formula & symmetry & functional & net magnetic moment μ [μB per atom] \\
\hline
Na2Au3Si4O8 & P6/mmm & DFT (r2SCAN) & 0.00 \\
Hf2ON2 & P1 & DFT (r2SCAN) & 0.00 \\
MnFe5Co6 & Immm & DFT (r2SCAN) & 2.39 \\
TiSi39C40 & Cm & OFR2 & 0.00 \\
BaSrIr & P21/m & vdW-DF-cx & 0.00 \\
Ti2SbN & Cmcm & DFT (r2SCAN) & 0.00 \\
LaLuS3 & Pnma & r2SCAN+rVV10 & 0.00 \\
La2Pd5Si2 & P4/mmm & DFT (r2SCAN) & 0.00 \\
HfTiIr2Pt4 & I4/mmm & DFT (r2SCAN) & 0.00 \\
Sr3Pd4H12 & P-6m2 & DFT (r2SCAN) & 0.00 \\
AlReO4 & P2/c & DFT (r2SCAN) & 0.00 \\
Nb3SeS3 & P63/m & r2SCAN+rVV10 & 0.00 \\
AgScZr2Te6 & P312 & DFT (r2SCAN) & 0.00 \\
Ca2IrAs & Cmcm & r2SCAN+rVV10 & 0.00 \\
InClF2 & Cmcm & r2SCAN+rVV10 & 0.00 \\
CaNb2O4 & Cmm2 & DFT (r2SCAN) & 0.00 \\